{"compound": "triclinic copper titanate", "space_group": "P-1, no. 2", "method": "r2SCAN+U", "volume per atom [A^3/atom]": 10.6}
{"compound": "W7Zn", "space_group": "Im-3m", "method": "r2SCAN meta-GGA", "ρ_calc [g/cm3]": 17.95, "ΔE vs. competing phases [meV atom⁻¹]": 185, "cohesive energy [eV per atom]": 6.97, "density of states at the Fermi level [per eV per atom]": 0.64}